hexagonal YbCu5 (P6/mmm) was studied in r2SCAN meta-GGA, where its R at λ = 450 nm equals 57 %, its R at λ = 550 nm equals 65 %, its R at λ = 633 nm equals 70 % and its R at λ = 650 nm equals 73 %.
Within r2SCAN meta-GGA, Zr2Rh5In (Pbam, #55) is found to have an electronic density of states at the Fermi level N(EF) of 0.59 per eV per atom.
CoRuSn4 (I422, #97) was studied in r2SCAN meta-GGA, where its formation enthalpy equals -0.01 eV/atom.
Within HSE06 hybrid DFT, CuMgCl4 (P21/c) is found to have a calculated direct band gap of 2.89 eV.
Na2PrDyO4 (I-4m2, #119) was studied in HSE06 hybrid DFT (remark: 4f levels left out), where its calculated band-gap energy equals 5.14 eV.
Rb2SrPaSe4 (P2/m, #10) was studied in HSE06 hybrid DFT, where its calculated band-gap energy equals 2.29 eV.
BaNiPdSb2 (I-4m2, #119) was studied in r2SCAN meta-GGA, where its Vzz(Ba) equals -2.44 ×10²¹ V/m², its ηQ(Ba) equals 0.00, its magnitude of e²qQ/h at the Ba site equals 13.9 MHz, its highest ν_NQR(Ba) equals 6.97 MHz, its Vzz(Ni) equals 0.31 ×10²¹ V/m² and its ηQ(Ni) equals 0.00.
Ag2Zn5Ga4 (C2/m) was studied in r2SCAN meta-GGA, where its average QTAIM atomic volume of Ag equals 19.3 Å³, its average QTAIM atomic volume of Zn equals 15.4 Å³ and its average QTAIM atomic volume of Ga equals 17.6 Å³.
Within r2SCAN meta-GGA, FeCuAl (P4/nmm) is found to have a local magnetic moment on Fe of 2.48 Bohr magnetons and a local magnetic moment on Al of -0.06 Bohr magnetons.
CsAcTiO4 (P2_1/m, #11) was studied in r2SCAN+SOC, where its bandgap (r2SCAN, SOC included) equals 4.69 eV.
Cs2RbInP2 (Ibam, #72) was studied in r2SCAN+rVV10 shifted to the HSE06 gap, where its refractive index na at 589 nm equals 3.00, its nb(589 nm) equals 2.88 and its RI at 589 nm (along c) equals 3.12.
Within r2SCAN meta-GGA, BaAg6As2 (P4/mmm) is found to have an ε2 at 3 eV excluding the intraband (Drude) term of 11 and an ε2 at 5 eV excluding the intraband (Drude) term of 5.1.
Mg4Co5Te3O18 (C2/c, #15) was studied in r2SCAN+U shifted to the HSE06 gap, where its direct absorption edge (α = 1 μm⁻¹) equals 4.00 eV, its calculated absorption onset relative to the band gap equals 0.83 eV, its direct absorption edge (α = 10 μm⁻¹) equals 4.72 eV, its direct absorption coefficient at 589 nm equals 0.00 per μm and its ideal PCE at 0.5 μm absorber thickness (direct transitions only) equals 0.5 %.
C3H7N5O6 (P-1, #2) was studied in r2SCAN+rVV10, where its hole eff. mass (13° from [101]) equals 5.2 m_0, its hole effective mass at 24° from the a axis equals 9.1 m_0 and its mh* (9° from b*) equals 21 m_0.
Within r2SCAN+rVV10, K3CeP2 (Ibam, #72) is found to have an effective electron mass in the c direction of 0.60 m_0, an electron effective mass along the a axis of 0.88 m_0 and an electron effective mass along the b axis of 1.0 m_0.
Within r2SCAN meta-GGA, K2Mg5In3 (I4/mmm, #139) is found to have a real part of the dielectric constant at a wavelength of 633 nm of -8.6 and an imaginary permittivity ε″ at 633 nm of 24.
Mg2Pt5Ge (Pbam) was studied in r2SCAN meta-GGA, where its electron occupation of the 5d subshell per platinum atom equals 9.2, its EF-referenced center of mass of the occupied Pt 5d partial DOS equals -3.54 eV, its electron occupation of the 4s subshell per germanium atom equals 1.4, its EF-referenced center of mass of the occupied Ge 4s partial DOS equals -10.01 eV, its electron occupation of the 4p subshell per germanium atom equals 3.0 and its EF-referenced center of mass of the occupied Ge 4p partial DOS equals -4.90 eV.
Within r2SCAN meta-GGA, LaAg2SnGe (I4mm, #107) (remark: metallic, and in good metals electrons carry most of the heat) is found to have an electronic contribution to the thermal conductivity at 300 K (Wiedemann–Franz law) of 36 W m⁻¹ K⁻¹, a bulk modulus divided by modulus of rigidity of 2.05, a vl of 4.05 km/s, a S-wave velocity VS of 2.20 km/s, an average speed of sound of 2.46 km/s, a characteristic Debye temperature Θ of 258 K and a minimum lattice thermal conductivity of 0.59 W m⁻¹ K⁻¹.
Ta4Pt3S16 (C2/m, #12) was studied in r2SCAN+rVV10, where its electronic density of states at the Fermi level N(EF) equals 0.096 per eV per atom.
Within HSE06 hybrid DFT, KScGeS4 (P2_1/m, #11) is found to have a calculated direct band gap of 2.71 eV and a calculated energy gap including spin-orbit interaction of 2.68 eV.
Mg5HfPd4 (P4/mmm, #123) was studied in r2SCAN meta-GGA, where its minimum Mg–Pd interatomic distance equals 2.72 Å and its shortest Hf–Hf distance equals 3.09 Å.
Within r2SCAN meta-GGA, AlSnTaO6 (P-31c, #163) is found to have a Vzz(Ta) of 16.6 ×10²¹ V/m², a ηQ(Ta) of 0.00, a magnitude of e²qQ/h at the Ta site of 1272 MHz, a highest ν_NQR(Ta) of 273 MHz, a Vzz(O) of 7.25 ×10²¹ V/m² and a ηQ(O) of 0.57.
olivine-type lithium lutetium silicate was studied in r2SCAN+SOC, where its spin-orbit-induced spin splitting in the valence band equals 0.00 meV, its α (VB spin splitting) equals 0.00 eV Å, its spin splitting of the conduction band equals 0.00 meV and its spin-splitting parameter α of the conduction band equals 0.00 eV Å.
Within r2SCAN meta-GGA, Au5GaAl (Imma) is found to have a calculated band-gap energy of 0.00 eV.